Cs3Zr7BCl20 (R-3c) was studied in r2SCAN+rVV10, where its formation energy from the elements equals -2.24 eV atom⁻¹.